First-principles data

At the r2SCAN+rVV10 level, bis(acetylacetonato)dioxomolybdenum adsorbed on clean (110) surface of tungsten (simulation cell cross-section 1.48 nm²) (remark: a bond of the adsorbed molecule is much longer than in the gas) shows a closest approach of the molecule's Mo to any surface W atom of 2.82 angstrom.